Co4AlSi3 (Im-3m) / PBEsol+SOC (remark: doubtful: it includes the strain energy of another functional's geometry) / energy of mixing from CoSi and CoAl in the Pm-3m structure -41.10 meV/atom